Computed values

HSE gives AlRhO3 (space group No. 194) a calculated smallest direct band-gap energy E_g,dir of 3.85 eV and a calculated fundamental gap including spin–orbit effects of 3.85 eV.
r²SCAN predicts that La2Al7 (space group No. 164) has a G-modulus of 48 GPa and an E of 117 GPa.
GGA-PBEsol gives the (112) surface of Pr2Rh2Cu (space group Cmce) a surface energy per unit area of 1.4 J/m2.
r²SCAN gives BaCuScTe3 (space group Cmcm) a G-modulus of 24 GPa and an E of 59 GPa.